Computed values

Task: estimate the r²SCAN result for YCoBN (space group P4/nmm).
Answer: formation enthalpy -1.15 eV/atom